Simulation summary

formula, symmetry, case, method, remark, result
one Cd adatom on free-standing monolayer h-BN with a four-atom hole (one N and its three neighbours) whose 6 rim atoms are replaced by O, -, -, r2SCAN+rVV10, this method missed its lab check, "E_bind at the most favourable binding site, free-atom reference, positive when bound 0.25 eV; penetration transition-state energy vs. free atom 1.50 eV; relative energy of the deepest site (zero: Cd atom in its bulk) 1.07 eV; formation energy of the pass-through transition state, referenced to bulk Cd 2.83 eV; energy of the most strongly bound site measured from the adatom state on the pristine sheet -0.08 eV; energy difference between the penetration transition state and an adatom on the pristine sheet, positive if the transition state is higher 1.68 eV"
cobalt, Fm-3m, "Ti_Co + N_i defect complex, supercell of 108 sites, pair distance 3.08 Å, 3 shared host neighbours, N with 6 neighbouring Co", RPBE on rescaled r2SCAN geometries, not checked against measurements, Eb (positive if bound) 0.090 eV
single Zr atom on a suspended 1T-PtSe2 monolayer containing a single Pt vacancy, -, -, r2SCAN+rVV10, this method missed its lab check; may not be converged; the atom pulls one of the sheet's from its place; a much deeper state that heals the lattice may be missing, "E_bind at the most favourable binding site, free-atom reference, positive when bound 12.31 eV; relative energy of the deepest site (zero: Zr atom in its bulk) -6.35 eV; energy of the most strongly bound site measured from the adatom state on the pristine sheet -8.71 eV"
Ru, P63/mmc, "B-N pair (interstitial B and interstitial N), 96-site supercell, 4.30 Å apart, sharing no host neighbours, B beside 6 Ru, N beside 6 Ru", PBEsol on rescaled r2SCAN geometries, not checked against measurements; may not be converged with the cell's size; may not be converged with the k-mesh, Eb (positive if bound) 0.024 eV